Computed values

ωB97M-V/SMD//B3LYP-D4 predicts that the second transition state in the aqueous oxidation of the Si-Ge bond of SiF3-Ge(SiH3)3 (a cluster model of SiGe) by peracetic acid (3 further explicit waters, etchant at 1 mol/L, multistep oxidation; at this point: Si-O forms) has a Si-Ge Wiberg bond order (bond to the leaving group) of 0.83, an intrinsic atomic orbital charge on the central Si of 1.66 e, an intrinsic atomic orbital charge on the leaving Ge of -0.36 e and a Si-O Wiberg bond order (forming bond) of 0.17.
r2SCAN meta-GGA gives a free-standing 1.07 nm thick (10-11) film of vanadium disilicide (VSi$_2$) (space group No. 180) (23 atomic layers, both faces Si-terminated and cut 0.60 Å above the next Si layer, 300 K, current along [11-2-3]) (remark: not checked against measurements; magnetic here, unlike the bulk, perhaps spuriously; functionals differ widely on its moments) a ballistic conductance per width of 3.29 G₀/nm, a ballistic conductance per cross-sectional area of 0.237 ×10¹⁵ S/m², a ratio to the bulk's ballistic conductance per area of 0.540, a ratio to the bulk's conductivity (at the same constant relaxation time) of 0.272 and a share of the ballistic conductance in the majority spin channel of 44 %.
rev-vdW-DF2 predicts that the elementary step SiH(CH$_3$)$_3$* → Si(CH$_3$)$_3$* + H* on the Ru(0001) surface precovered by 3.1 Me-amd nm⁻² (1.59 nm² cell, Me-amd: N,N'-dimethylacetamidinate) (remark: this method missed its lab check on clean surfaces' barriers; the barrier may be too high, as the path starts above the reactants' lowest state; the clean surface's cell may differ in width; the clean surface's value is doubtful) has an energy of the transition state less that on the clean surface, both relative to the gas of 1.04 eV.
HSE06-D3(BJ)//r2SCAN+rVV10 gives the reaction Fe(acac)3* → Fe vacancy + Fe(acac)3(g) at a top Fe atom (originally bonded to 5 F) on fivefold site of FeF$_3$(01-12) (1.33 nm² cell) (remark: not checked against measurements; a state may be metastable; another spin state is close in energy; crowded by its periodic images) a desorption energy of the etch product of 2.09 eV.
r2SCAN meta-GGA predicts that indium-site lanthanum in InAlP$_2$ (space group No. 115) has a Bader charge of the La atom (defect charge 0) of 1.71 e.
r2SCAN+rVV10 gives the band of the bend of OH bonded to Si and Sn (one mode per cell) at the reacting site before the step Sn-O-H* + HfCl4 → Sn-O-HfCl3* + HCl (earlier: SnCl4 binds at O-H and loses Cl as HCl, then H2O replaces the grafted group's Cl with OH, releasing HCl (three times)) on low-cristobalite SiO$_2$(101) (single-silanol coverage: 4.9 nm⁻²) (1.6 nm² cell) (remark: not checked against measurements) an infrared intensity (per cell, field normal to the surface) of 2.7 km/mol.
PBEsol on HSE06 geometries predicts that Au on Si's site next to interstitial Mn in diamond cubic Si (space group Fd-3m) (charge 0, spin 2, about Cs symmetry, nucleus: Si with 3 Si at 2.33 to 2.38 Å, 1 Au at 2.44 Å and 1 Mn at 2.77 Å, 2.77 Å from the atom with the most spin) (remark: sensitive to the k-mesh) has a net spin on the atom (in its Voronoi cell) of 0.080 electrons.
harmonic transition-state theory on RPBE//rev-vdW-DF2 predicts that Al(CH$_3$)$_3$* dissociation into Al(CH$_3$)$_2$* and CH$_3$* on Mo(110) with 4.5 preadsorbed N(CH$_3$)$_2$ per nm² (1.12 nm² cell) (remark: the layer rearranges into a higher form than its reference, and a lower one may exist; the barrier may be far too high, as the top wasn't joined to the reactant; no saddle, as the path falls straight to the products; may be too fast, as any rise to the separated fragments isn't counted; the reactant is unbound in this method, so this means little) has a log10 of the forward rate constant in s⁻¹ (200 °C) of -23.2, a log10 of the forward rate constant in s⁻¹ (300 °C) of -17.7 and a log10 of the forward rate constant in s⁻¹ (400 °C) of -13.8.
rev-vdW-DF2 gives the elementary step HI* + O* -> OH* + I* on the Si-terminated HfSi(210) surface (axes b < c < a) a I-H distance in the transition state (breaking bond) of 1.68 Å, a H-O distance in the transition state (forming bond) of 1.77 Å, a magnitude of the transition state's imaginary frequency (rigid slab) of 417 cm-1, a net Bader charge on the adsorbate in the transition state of -1.44 e and a zero-point correction to the forward barrier of -0.02 eV.
HSE06 ΔSCF on r2SCAN+rVV10 geometries predicts that a Si atom (bonded to 3 H and N; Si-N 1.75 Å; one of 2 alike) of intact adsorbed trisilylamine on fluorinated monoclinic HfO2(-111), with 18.3 F per nm² (coverage 0.76 per nm²) (remark: not checked against measurements; the surface is metastable, as it has a lower form; a bond of the surface opens) has a core-level Si 2p3/2 binding-energy shift (relative to Si bonded to 3 H and N in gaseous SiH3(NSi2H6)) of -0.41 eV.
harmonic transition-state theory on r2SCAN+rVV10//rev-vdW-DF2 predicts that the reaction SiH3N(CH3)2* → SiH2N(CH3)2* + H* on Ni/Si-terminated NiSi(010) (axes b < a < c) (remark: the same calculation in rev-vdW-DF2 missed its lab check on barriers) has a log10 of the forward rate constant in s⁻¹ (200 °C) of 13.0, a log10 of the forward rate constant in s⁻¹ (300 °C) of 13.0, a log10 of the forward rate constant in s⁻¹ (400 °C) of 13.1, a log10 of the backward rate constant in s⁻¹ (300 °C, per site at unit coverages) of 5.9 and a log10 of the reaction probability per collision from the gas (300 °C) of 0.0.
ωB97M-V/SMD//B3LYP-D4 predicts that the aqueous oxidation of the Si-H bond of SiH3-H by H2O2 with F⁻ (3 further explicit waters, etchant at 1 mol/L, its parts already together, multistep oxidation) (remark: this method missed its lab check) has an electronic energy of the reactant complex relative to the separated reactants of -10.9 kJ/mol, an electronic energy of the first transition state relative to the separated reactants (Si-O forms and 2 H transfers) of 39.2 kJ/mol, an electronic energy of the intermediate relative to the separated reactants (adduct) of 33.3 kJ/mol, an electronic energy of the second transition state relative to the separated reactants (H-O forms, Si-H breaks, O-O breaks and H transfer) of 91.7 kJ/mol and an electronic energy of the product complex relative to the separated reactants of -450.9 kJ/mol.
LDA on r2SCAN+rVV10 geometries predicts that a free-standing rutile (P42/mnm) TiO$_2$(110) slab with 6 cation layers (2×1 cell, bare, doped with 1 Mg for Ti and 1 O vacancy per 38 Å² cell, dopants in the outermost cation layer) (remark: the same calculation in r2SCAN+rVV10 missed its lab check) has a segregation energy from the film's middle (negative if favorable) of -0.440 eV per Mg.
r2SCAN-D4/SMD//B3LYP-D4 predicts that the aqueous cleavage of the Si-O bond of Si(C(CH$_3$)$_3$)(OH)$_2$-OSiH$_3$ (a cluster model of a low-k film or a silane's monolayer) by H$_3$PO$_4$ (3 further explicit waters, etchant at 1 mol/L, associative path) (remark: this method missed its lab check) has a Gibbs energy of the reactant complex relative to the separated reactants (25 °C) of 11.8 kJ/mol, a Gibbs energy of the first transition state relative to the separated reactants (Si-O forms and H transfer, 25 °C) of 86.3 kJ/mol, a Gibbs energy of the first intermediate relative to the separated reactants (adduct, 25 °C) of 67.8 kJ/mol, a Gibbs energy of the second intermediate relative to the separated reactants (adduct, 25 °C) of 95.1 kJ/mol, a Gibbs energy of the third intermediate relative to the separated reactants (adduct, 25 °C) of 85.4 kJ/mol and a Gibbs energy of the fourth transition state relative to the separated reactants (Si-O breaks, 25 °C) of 86.4 kJ/mol.
HSE06 on r2SCAN geometries gives an In atom (bonded to 5 O at 2.02 to 2.26 Å) in amorphous In-Ga-Zn oxide (In:Ga:Zn = 5:1:6) (defect-free, quenched sample 7) (remark: such values missed their lab check, which had only other elements; a learned potential made the glass) a quadrupole coupling C_Q of ¹¹⁵In of 190 MHz.
r2SCAN ΔSCF on r2SCAN+rVV10 geometries gives a Zn atom (in C2H5Zn; bonded to C, and to 3 O of the surface) of the adsorbed product of the step O-H* + ZnEt2 → O-ZnEt* + C2H6 on hydroxyl-covered hexagonal La$_2$O$_3$(0001) bearing 10.0 OH groups per square nanometer (coverage 0.83 per nm²) (remark: not checked against measurements; one of several forms of this termination; the surface is metastable, as it has a lower form; the product may have lower forms) an initial-state part of the Zn 2p3/2 shift (relative to Zn bonded to 2 C in gaseous ZnEt2) of -2.71 eV.
HSE06 hybrid DFT predicts that Zn on Hf's site near the interface of amorphous HfO2 on amorphous InGa3Zn2O8 (0.9 Å into the amorphous HfO2 from interface 2, at a site bonded to 6 O) (remark: one site in one model; a metastable level; involves a charge at which the stack's own anions bond to each other; this method missed its lab check; includes rebonding) has a mass-weighted displacement ΔQ between the charge states (0/-1) of 8.1 amu^½ Å.
r2SCAN meta-GGA predicts that an Co atom inserted into amorphous La$_2$O$_3$ (charge +2, Fermi level at mid-gap, mean over cells' lowest sites) (remark: not checked against measurements; a learned potential made the glass; the glass settled further in some cells) has a solution energy (against bulk Co) of 0.63 eV and a solution energy (against a free Co atom) of -3.99 eV.
PBEsol ΔSCF on r2SCAN+rVV10 geometries predicts that an S atom (bonded to H and C, and to Zn of the surface) of intact adsorbed EtSH on bare (10-10) facet of hexagonal wurtzite ZnO (coverage 0.75 per nm²) (remark: its lab check passed, but had no case like this; at best metastable, as a reacted form is lower) has a core-level S 2p3/2 binding energy (from the vacuum level of the adsorbate-free surface, calibrated to one measured line) of 169.51 eV.
r2SCAN ΔSCF predicts that an O atom (of a hydroxyl; neighbours Zn at 2.01 Å (which has 4 O), Zn at 2.10 Å (5 O), Zn at 2.11 Å (4 O); H at 0.974 Å; 0.97 Å from the defect) at interstitial H (charge -1; as a hydroxyl; nearest metals Zn at 2.4 Å, Zn at 2.4 Å, Zn at 2.6 Å, Zn at 2.8 Å and In at 2.9 Å) in amorphous indium-zinc oxide (1:5 In:Zn) (remark: a learned potential made the glass; it may ionize in a larger cell; metals trap two of the electrons, and in HSE06 such forms are almost never as stable as charge +1; without the cell's charged background, about 0.2 eV higher per unit of positive charge) has a core-level O 1s binding-energy shift (relative to its element's mean in the defect-free film) of 1.73 eV.
HSE06 hybrid DFT predicts that Cd on Ga's site next to Mn on Ga's site in wurtzite GaN (space group P63mc) (charge 0, spin 3/2, about Cs symmetry, nucleus: Mn with 4 N at 1.79 to 1.94 Å, part of the defect and with the most spin) has a net spin on the atom (in its Voronoi cell) of 3.083 electrons, a net s spin on the atom (in its PAW sphere) of 0.021 electrons, a net p spin on the atom (in its PAW sphere) of 0.026 electrons and a net d spin on the atom (in its PAW sphere) of 2.981 electrons.
rev-vdW-DF2 on r2SCAN+rVV10 geometries gives the reaction Si-N + CH3OH → Si-OCH3 + H-N of one molecule with one Si-N bond in amorphous SiBCN with 8 at.% H (Si$_{28}$B$_{24}$N$_{54}$C$_8$H$_{10}$ model) (at one 1.78 Å bond picked as typical, with the attacked Si bonded to 4 N, and the leaving N to 3 Si at angles of 111° and 122° to the bond) (remark: the same calculation in r2SCAN+rVV10 missed its lab check on reaction energies; the glass is a bond-switching model; this glass's gap and easiest reactions may be those of defects) a reaction energy (from the free gas and the empty glass, negative if favourable) of 0.71 eV.
DFT (PBEsol) gives the In_4 cluster on H-terminated 4H-SiC(0001) (one H per top-layer Si atom) (lowest form found, unreacted with the surface) (remark: the same calculation in r2SCAN+rVV10 missed its lab check; a larger cell may hold a lower, longer shape) a binding energy per atom against isolated adatoms (positive if bound) of 1.05 eV, an energy to detach one atom as an isolated adatom of 2.08 eV, a binding energy per atom against free atoms (positive if bound) of 1.54 eV and an energy to split into adsorbed clusters of 2 and 2 atoms of 2.24 eV.
TASK gives a silicon vacancy near the interface between SiO$_2$ and Si$_{0.5}$Ge$_{0.5}$(001) strained to the Si lattice (0.6 Å into the amorphous SiO2 from interface 1, at a site bonded to 1 Ge + 2 O + 1 Si) (remark: one site in one model; its rebonding leaves an atom further out short of a bond; not converged with the cell's size; the same calculation in HSE06 missed its lab check) a transition level above valence band of Si0.5Ge0.5 (-1/-2) of 0.58 eV.
r2SCAN molecular dynamics gives one impact of a neutral 25 eV Ar atom on monolayer WSe$_2$ (incident along the normal, on a line that passes 1.12 Å from Se at the top and 1.16 Å from W 1.7 Å below the top, slab at 0 K, depths below the host's highest atom, negative above it) (remark: one trajectory, not a mean) a depth of the projectile (at 1.2 fs) of -3.67 Å, a depth of the projectile (at 7.1 fs) of -3.02 Å, a depth of the projectile (at 13 fs) of -2.37 Å, a depth of the projectile (at 19.2 fs) of -1.73 Å, a depth of the projectile (at 26.4 fs) of -1.10 Å and a depth of the projectile (at 39.6 fs) of -0.58 Å.
RPBE//rev-vdW-DF2 predicts that Ru(chd)(CO)3 adsorbed on Al-terminated RuAl(100) precovered with 22.3 Ru per nm² (1.61 nm² cell, chd: 1,3-cyclohexadiene) (remark: the same calculation in rev-vdW-DF2 missed its lab check on clean surfaces; the surface itself rearranges; may include the slab's own magnetism; the layer rearranges into a higher form than its reference, and a lower one may exist; an adsorbate's ring lies on the surface, and has nearly left its metal; it may split as it lands; the search may have missed a lower arrangement of the layer; it binds differently on the clean surface) has a change in adsorption energy from the clean surface (positive if weaker) of -2.71 eV.
r2SCAN on r2SCAN+rVV10 geometries predicts that a surface O atom (bonded to H and Ga, and to Sn of the adsorbate; donating an H bond to O; 0.4 Å below the adsorbate-free surface's top heavy atom; one of 2 alike) beside the adsorbed product of the step O-H* + O-Sn(NMe2)3* → (O)2Sn(NMe2)2* + HNMe2 (earlier: Sn(NMe2)4 binds at O-H and loses NMe2 as HNMe2) on hydroxylated β-Ga2O3(010), with 5.8 terminal OH and 5.8 bridging OH per nm² (coverage 0.73 per nm²) (remark: the product may have lower forms) has a Bader charge of O (ground state) of -1.30 e, a Bader charge of O (with the core hole, counting its charge) of -0.82 e and a range of the initial-state O 1s shifts over the like atoms (highest less lowest) of 0.05 eV.
G0W0@ωB97X-D3(BJ)//ωB97X-D3(BJ) gives gaseous BEtCl (name: chloro(ethyl)boron) (remark: not checked against measurements) a binding energy of occupied level 7 (counted from the highest, with levels of like energy grouped) of 13.1 eV, a binding energy of occupied level 8 (counted from the highest, with levels of like energy grouped) of 13.6 eV, a binding energy of occupied level 9 (counted from the highest, with levels of like energy grouped) of 13.9 eV, a binding energy of occupied level 10 (counted from the highest, with levels of like energy grouped) of 15.0 eV, a binding energy of occupied level 11 (counted from the highest, with levels of like energy grouped) of 15.8 eV and a binding energy of occupied level 12 (counted from the highest, with levels of like energy grouped) of 16.4 eV.
DFT (PBEsol) predicts that iron in an interstitial position in theta-aluminium oxide (in the lowest form on its migration path) (remark: not checked against measurements) has a relaxation volume (charge +1, Fermi level at the valence band top) of 12.6 Å³ and a relaxation volume (charge +1, Fermi level at the conduction band bottom) of 19.7 Å³.
rev-vdW-DF2 gives solid Re(Me)4O (molecular crystal, space group C2/c, 2 formula units per primitive cell) (remark: this method missed its lab check on differences between like compounds; melting and decomposition are ignored; this method overstates metal-organics' vapor pressures, on average over tenfold; this functional's sublimation energies depend on the pseudopotentials) a log10 of the vapor pressure in Pa (-50 °C) of -1.1, a log10 of the vapor pressure in Pa (0 °C) of 1.8, a log10 of the vapor pressure in Pa (25 °C) of 2.9, a log10 of the vapor pressure in Pa (50 °C) of 3.8 and a sublimation temperature at a vapor pressure of 1 Torr of 279 K.
transition-state theory on PBE0-D3(BJ) on r2SCAN+rVV10 geometries predicts that one H2O molecule in As$_2$Se$_3$ in the amorphous state (remark: not checked against measurements; a learned potential made the glass; may hold only below about 10^3 Pa; uncertain by an order of magnitude or more; a real film may be far more permeable; in some cells one of the path's saddles is unconfirmed, so the barrier may be too low, or a lower path may be missing) has a log10 of the permeability in mol/(m s Pa) (dilute gas, 25 °C, median over 5 cells) of -20.0.
r2SCAN+rVV10 on rev-vdW-DF2 geometries gives an ordered monolayer of the carboxylic acid C9H18O2 (R-COOH → RCOO* + ½ H2, R = octyl) on bare Cu(110) (5.58 molecules per nm², 1 per cell) (remark: not checked against measurements) a work function of the uncoated surface of 4.55 eV.